Computed values

Q: What does r²SCAN give for the (211) facet of cubic Sr4Al6O12S (#217)?
A: The surface energy is 1.36 J m-2.

Task: estimate the r2SCAN+rVV10 result for the (110) facet of orthorhombic As4Se3 (#62).
Answer: surface energy 0.18 J m-2

Measurements on Ca2Nb2O7 (P21) find a density of 4.39 g/cm³.
Q: What does r²SCAN give for pyrochlore Ca2Nb2O7?
A: The theoretical density is 4.42 g cm⁻³, the formation energy with respect to competing phases is 39 meV/atom and the atomization energy per atom is 6.50 eV per atom.

Task: estimate the r²SCAN result for cubic Zr2TcIn (#225).
Answer: theoretical density 8.28 g cm⁻³, formation energy with respect to competing phases 159 meV/atom, atomization energy per atom 5.31 eV per atom and total density of states (TDOS) at E_F 0.52 per eV per atom

Q: What does HSE give for monoclinic CuZnGaSe3 (#8)?
A: The computed band gap E_g is 1.16 eV.

Task: estimate the r²SCAN result for the (114) facet of tetragonal Rh2ZrGa (#139).
Answer: work function φ 3.96 eV

Q: What does r2SCAN+rVV10 give for the (301) facet of sigma-phase Nb2Ir?
A: The surface energy is 3.09 J m-2.

Q: What does r2SCAN+rVV10 give for orthorhombic KHo2CuSe4 (#63)?
A: The formation energy per atom is -1.76 eV per atom.

Q: What does r²SCAN give for the (112) facet of tetragonal FeCo4Ga5 (#123)?
A: The surface energy is 1.79 J m-2.

Q: What does r²SCAN give for rhombohedral Mg3TeO6 (#148)?
A: The self-trapped hole (STH) binding energy is 0.797 eV and the ε_STH − ε_VBM is 2.17 eV.

Q: What does r²SCAN give for fcc NbH2?
A: The formation energy per atom is -0.27 eV per atom.

Task: estimate the a hydrogen-like model (on r2SCAN+rVV10's band mass) result for interstitial Ag in HgCd3S4 (P-43m) (remark: a hydrogen-like estimate).
Answer: depth of the donor charge transition level from the CBM 0.01 eV and depth of the defect's deepest level from the nearer band edge 0.01 eV

Task: estimate the r²SCAN result for orthorhombic LiNiN (#26).
Answer: largest atomic magnetic moment 0.83 μB, spontaneous magnetization 0.00 T and energy advantage of parallel spin alignment over the best alternative arrangement -92.6 meV per magnetic atom

Q: What does GGA-PBEsol give for Ti2SiC MAX phase?
A: The mean atomic volume is 12.6 Å³/atom.

Q: What does BEEF-vdW, on RPBE's structures give for the (001) surface of BaMn2As2 (I4/mmm)?
A: The energy of adsorption E_ad of hydrogen at the BEEF-vdW level is 0.84 eV, the energy of adsorption E_ad of nitrogen at the BEEF-vdW level is 1.45 eV and the BEEF-vdW adsorption energy difference (H minus N) is -0.61 eV.

Task: estimate the r²SCAN result for triclinic La36W5AsO72 (#2) (remark: the magnetic order is undecided).
Answer: magnetic moment per atom 0.01 Bohr magnetons per atom

Task: estimate the r²SCAN result for Cs2HfAs2O8 (Pnma).
Answer: mean atomic volume 21.3 Å³/atom

Task: estimate the r²SCAN result for hexagonal ScHf5 (#189).
Answer: formation energy per atom -0.01 eV per atom

Measurements on Ta (Im-3m) find a work function of 4.12 eV (thermionic cathode material).
Q: What does GGA-PBEsol give for the (301) surface of beta-Ta (P42/mnm)?
A: The work function φ is 3.97 eV.

Q: What does G0W0@r2SCAN, with the vacuum from r2SCAN give for the (110) facet of orthorhombic MgGa2SiN4 (#31) (remark: about 0.7 eV more on a face of like energy)?
A: The IP (G0W0, most stable surface) is 6.67 eV and the E_vac − E_CBM (G0W0, most stable face) is 1.75 eV.

Task: estimate the r²SCAN result for monoclinic Cu2MoO5 (#12).
Answer: G 21 GPa and Young's modulus 57 GPa

Task: estimate the r²SCAN result for Nb54O (P4/mmm) (no spin).
Answer: mean atomic volume 17.8 Å³/atom

Q: What does r²SCAN give for triclinic Ag2CuPO4 (#1)?
A: The mean atomic volume is 12.7 Å³/atom.

Q: What does r²SCAN give for the (10-10) facet of trigonal Sr3Ga3Ge2TaO14 (#150)?
A: The valence band maximum below the vacuum level is 6.27 eV.

Task: estimate the GGA-PBEsol result for D019 Ni3In (remark: the magnetic order is undecided).
Answer: magnetic moment per atom 0.13 Bohr magnetons per atom

Q: What does GW (G0W0@HSE06) give for triclinic In5SnSb3Te (#1) (start: HSE06)?
A: The computed band gap E_g is 0.27 eV.

Q: What does r2SCAN+rVV10 give for the (010) facet of orthorhombic Ba2YInSe5 (#36)?
A: The electron affinity (semilocal DFT) is 4.45 eV and the VBM depth below vacuum (semi-local functional) is 6.03 eV.

Q: What does r2SCAN, against HSE06's band edges give for an O interstitial (O_i) in kyanite (Al2SiO5) (#2)?
A: The depth of the donor charge transition level from the CBM is 6.37 eV, the defect acceptor level above the valence band edge is 3.90 eV and the depth of the defect's deepest level from the nearer band edge is 3.80 eV.

Q: What does HSE give for orthorhombic Gd11ScAl20O48 (#22)?
A: The computed direct band gap is 5.89 eV and the computed band gap including spin-orbit coupling is 5.87 eV.

Task: estimate the r2SCAN+U result for perovskite YCrO3.
Answer: G 106 GPa and Young's modulus 272 GPa

Task: estimate the r²SCAN result for Y2Co3Ga9 (Cmcm).
Answer: G 76 GPa and Young's modulus 189 GPa

Q: What does r²SCAN give for the (30-31) facet of hexagonal HoMgCd (#189)?
A: The work function φ is 3.51 eV.